| Crystal | Symmetry | Case | Functional | Result |
|---|---|---|---|---|
| ordered Sn₀.₂₅Ge₀.₇₅ | P6₃mc | biaxially strained by -0.5% in the (0001) plane | MACE-MPA-0 (machine-learned potential) | strain energy per atom 0.494 meV/atom; mean in-plane stress (negative in compression) -0.609 GPa |
| ordered HgS₀.₅Te₀.₅ | P4̄m2 | +1.5% axial strain along [001] at fixed cross-section | Stillinger-Weber (force field) | strain energy per atom 1.428 meV/atom; axial stress under uniaxial loading (tensile positive) 1.042 GPa |